Calculated properties

r²SCAN predicts that the (100) surface of Ti2Pd3 in Cmcm (14.1 Å film) has a calculated E_gap of 0.00 eV.